We ran r2SCAN on a Ga atom (with a share of the trapped electrons; neighbours O at 1.86, 1.87 and 1.95 Å; nearest metal Zn at 2.64 Å; 1.52 Å from the defect) at an O vacancy (charge 0; the missing O was bonded to 1 In, 2 Ga and 1 Zn; nearest metals Ga at 1.5 Å, Zn at 1.7 Å, Ga at 2.4 Å, In at 2.5 Å and In at 3.5 Å) in amorphous InGaZnO4 cooled from the melt at 270 K/ps (remark: such values missed their lab check; a learned potential made the glass) and found that its C_Q(⁷¹Ga) is 16.8 MHz and its electric-field-gradient (EFG) asymmetry η is 0.23.